DFT (r2SCAN) gives Ga4Pd13Y6 (space group Im-3m) an electrons per atom (filled shells, Y 4d) of 1.9, a band centre from the Fermi level (filled shells, Y 4d) of -2.75 eV, an electrons per atom (filled shells, Pd 4d) of 9.3, a band centre from the Fermi level (filled shells, Pd 4d) of -3.50 eV, an electrons per atom (filled shells, Ga 4s) of 1.2 and a band centre from the Fermi level (filled shells, Ga 4s) of -7.11 eV.